Simulation summary

K2ZnCl4 (potassium tetrachlorozincate) (Pna21, No. 33) / r²SCAN+rVV10 / hull distance 8 meV/atom / energy of cohesion 3.21 eV per atom / crystal density 2.47 g/cc